Calculated properties

[r²SCAN] tetragonal Y4Ir3Cu (P4/mmm, No. 123): density of states at the Fermi level = 0.52 per eV per atom
[r²SCAN] tetragonal Ti2FePt (P4/mmm, No. 123): bandwidth of hyperbolic dispersion = 0.00 eV, average interband ε₂ between 800 and 2500 nm = 41